First-principles data

We ran mBEEF on a neutral O vacancy in Ra2CuPoO6 (Fm-3m) (40-atom cell, from the pure elements) (remark: doubtful: it includes the strain energy of another functional's geometry) and found that its formation energy is 0.3 eV.